DFT results

Compound; Space group; System; Functional; Remark; Result
Co5Pd3; P-6m2, #187; -; DFT (PBE); -; formation energy 0.07 eV atom⁻¹
α-CTa2; P-3m1, #164; -; PET-MAD-S 1.6 (machine-learned potential); -; "Voigt–Reuss–Hill shear modulus 124.2 GPa; isotropic Young's modulus in the Voigt–Reuss–Hill (VRH) scheme 319.0 GPa; elastic constant C11 429.9 GPa; elastic constant C12 138.7 GPa; elastic constant C13 156.2 GPa; elastic constant C33 461.5 GPa"
perovskite potassium zinc fluoride; -; -0.75% uniaxial strain along [001]; HSE06@PBE; -; computed minimum direct energy gap 7.910 eV
O6Si2Ti; C222, #21; -; RPBE; -; computed minimum direct energy gap 4.075 eV
LiAlC2O6; R-3; -; MACE-MPA-0 (machine-learned potential); -; formation energy -2.11 eV atom⁻¹
In2N7Sc5; R-3m, #166; -; PW91; -; me* 0.51 m_e
Be4CuAl; F-43m; -1.5% biaxial strain in the (110) plane; DFT (PBE); -; "ρ_calc 3.734 g/cm³; average nearest-neighbor distance ⟨dNN⟩ 2.261 Å; smallest first-neighbour distance of copper 2.500 Å; longest Cu–neighbour distance in the first coordination sphere 2.653 Å; (110) out-of-plane strain 0.582 %"
AsCd2P3Sn2; Cm, #8; -; r2SCAN+D3(BJ); doubtful: it includes the strain energy of another functional's geometry; relative energy E_rel (reference: C2 ordering) 30.97 meV/atom